First-principles data

compound; symmetry; system; theory; result; observed
TaNb₂CN₂; C2; -; DFT-LDA; "cell length a 6.391 angstrom; lattice constant b 5.104 angstrom; lattice constant c 4.095 angstrom; theoretical density 10.54 g cm⁻³; average nearest-neighbor distance ⟨d_NN⟩ 2.211 angstrom; angle β between the conventional lattice vectors a and c 106.4 deg"; -
InGaAlP₃; P3m1; -; GGA-PBE; "cell length a 3.998 angstrom; lattice constant c 9.810 angstrom; theoretical density 3.722 g cm⁻³; average nearest-neighbor distance ⟨d_NN⟩ 2.407 angstrom; shortest bond length from In to its first coordination sphere 2.508 angstrom; distance from indium to the furthest atom in its first coordination sphere 2.577 angstrom"; -
Ge₂As₂Te₅; P3̄m1; -2% isotropic strain within the (0001) plane; rev-vdW-DF2; "cell length a 4.066 angstrom; lattice constant c 17.06 angstrom; theoretical density 6.343 g cm⁻³; average nearest-neighbor distance ⟨d_NN⟩ 2.892 angstrom; shortest bond length from Ge to its first coordination sphere 2.933 angstrom; distance from germanium to the furthest atom in its first coordination sphere 2.961 angstrom"; unstrained Ge2As2Te5 (trigonal, P-3m1): a = 4.084, c = 17.01 Å, density 6.3 g/cm³ (X-ray density)
α-Ta₅Si₃; I4/mcm; -; GGA-PBE; "cell length a 6.561 angstrom; lattice constant c 11.95 angstrom; theoretical density 12.78 g cm⁻³; average nearest-neighbor distance ⟨d_NN⟩ 2.575 angstrom"; a = 9.88 Å (T1, tetragonal), density 13.06 g/cm³ (given as specific gravity)